Crystal; Case; Method; Einstein frequency along the stiffest axis (all other atoms fixed) [cm-1]; Einstein-oscillator wavenumber ν̃_E for one atom vibrating along its second-stiffest axis in an otherwise rigid lattice [cm-1]; Single-atom vibrational frequency in the softest direction with all other atoms frozen [cm-1]
3C-gallium(III) phosphide; Si_Ga-Hᵢ complex, charge 0, C3v symmetry, atom: the defect's H, with 1 Si as neighbours; r²SCAN; 1804; 951; 951